At the rSCAN level, Te substituting for Se (3-fold site) in TiSe5 (Cmcm) (10% Te) shows a calculated occupied-unoccupied gap of 0.038 eV. At the r2SCAN+D3(BJ)-ATM level, a neutral titanium-on-ruthenium antisite (Ti_Ru) (site 2 of 3) in Ti2Ru3Sb2 (R3m) (28 atoms per supercell) (remark: doubtful: the moment doesn't fit the electron count, so bands are partly filled on this k-mesh) shows a calculated occupied-unoccupied gap of 0.000 eV.